Task: estimate the DFT (PBEsol) result for tetragonal Pd8Pt4TiZr3 (I4/mmm).
Answer: transverse speed of sound in a polycrystal 2.811 km/s and elastic Debye temperature 375.1 K